{"formula": "Zn substituting for Si near the a-SiO2/a-InGaZnO4 interface", "case": "layer: amorphous SiO2, distance from interface 2: 5.7 Å, bonded atoms: 4 O", "xc": "r2SCAN", "remark": "one site in one model; shallow levels aren't counted; includes a wider rearrangement of the stack", "equilibrium trap charge state with EF at Ev of a-InGaZnO4 [e]": 0.00, "thermodynamically stable charge state for EF at the a-InGaZnO4 CBM [e]": -2}